Simulation summary

We ran r2SCAN+rVV10 on CaCo2O4 (Cmcm, No. 63) and found that its cell volume per atom is 9.3 Å3/atom.